First-principles data

Compound  Case  Functional  Remark  Infrared intensity per cell for polarization perpendicular to the surface [km/mol]
β-Si₃N₄(0001) surface terminated with 6.0 NH₂ and 6.0 NH per nm²  band of the wag of NH2 bonded to Mo and Si (mixed with the twist of NH2 bonded to Mo and Si; one mode per cell) at the reacting site after the step Mo(CO)6 → Mo(CO)5* + CO, cell area 1.5 nm²  PBEsol  not checked against measurements; the product may have lower forms  43